DFT results

Task: estimate the r2SCAN+rVV10 result for BaCaLa2Se4 (P2/m).
Answer: imaginary dielectric function ε2 (interband only) at 0.5 eV 6.7, imaginary dielectric function ε2 (interband only) at 0.75 eV 5.4, imaginary dielectric function ε2 (interband only) at 1 eV 1.9, imaginary dielectric function ε2 (interband only) at 1.25 eV 1.3, imaginary dielectric function ε2 (interband only) at 1.5 eV 1.6 and imaginary dielectric function ε2 (interband only) at 2 eV 1.8

Task: estimate the r2SCAN with spin–orbit coupling result for Ge7Si9 (Pm).
Answer: valence-band spin splitting Δv 0.00 meV and spin-splitting energy ΔE (CB) 2 meV

Task: estimate the DFT-r2SCAN result for Sr2Pd4GaSi3 (P-4m2).
Answer: formation energy -0.75 eV/atom

Q: What does DFT-r2SCAN give for Co4RhGa5 (P4/mmm) (remark: metallic, and in good metals electrons carry most of the heat)?
A: The bulk modulus divided by modulus of rigidity is 2.07, the vl is 5.75 km s⁻¹, the shear sound velocity is 3.12 km s⁻¹, the mean acoustic wave velocity is 3.48 km s⁻¹, the Debye temperature θD is 452 K and the minimal lattice thermal conductivity (k_min) is 1.3 W/mK.

Task: estimate the DFT-r2SCAN result for V3AuN (Pm-3m).
Answer: normalized volume derivative of the magnetic moment, (V/M)(dM/dV) 2.35 and bulk modulus 190 GPa

Q: What does DFT-r2SCAN give for Rb2LaF6 (P-62m)?
A: The calculated VBM–CBM gap is 0.00 eV.

Q: What does DFT-r2SCAN give for K2BeF4 (Pnma)?
A: The Vzz(Be) is 0.053 ×10²¹ V/m², the quadrupole asymmetry parameter for beryllium is 0.99, the abs(CQ) for Be is 0.067 MHz and the highest Be NQR frequency is 0.039 MHz.

Q: What does r2SCAN+rVV10 give for Sr4Sn2Bi5 (P2/m)?
A: The Vzz(Sn) is -15.3 ×10²¹ V/m² and the quadrupole asymmetry parameter for tin is 0.57.

Q: What does DFT-r2SCAN give for Sc3Ni7B2 (P63/mmc)?
A: The Sc-3d N(EF) per eV per Sc atom is 0.48, the Ni-3d N(EF) per eV per Ni atom is 0.40 and the B-2p N(EF) per eV per B atom is 0.27.

Task: estimate the r2SCAN+rVV10 result for RbTlPaCl6 (P-31c).
Answer: in-plane (ab) electron effective mass 20 m₀ and electron mass parallel to the c-axis 17 m₀

Task: estimate the r2SCAN+U result for MgCrF5 (P212121).
Answer: b-axis hole mass mh,b 18 m₀, hole mass parallel to the c-axis 31 m₀ and hole effective mass along [100] 32 m₀

Q: What does DFT-r2SCAN give for Ti9Zn2Al (P4/mmm)?
A: The modulus of rigidity (G) is 61.8 GPa, the Young's modulus is 156 GPa, the Poisson ratio is 0.26, the density is 5.01 g/cm3, the bulk modulus is 108 GPa and the elastic anisotropy (universal index) is 0.40.

Q: What does r2SCAN+rVV10 give for FrAsH (C2/m)?
A: The conduction-band effective mass is 0.34 m₀.

Q: What does DFT-r2SCAN give for BaMg6Au4 (P-6m2)?
A: The reflectivity for light of wavelength 450 nm is 69 %, the reflectivity for light of wavelength 550 nm is 75 %, the reflectivity for light of wavelength 633 nm is 69 % and the reflectivity for light of wavelength 650 nm is 69 %.

Task: estimate the r2SCAN+U result for Cu2MnO5 (P-1).
Answer: calculated lowest direct bandgap 0.44 eV

Task: estimate the DFT-r2SCAN result for Fe7GaN2 (Fm-3m).
Answer: net magnetic moment μ 1.75 μB per atom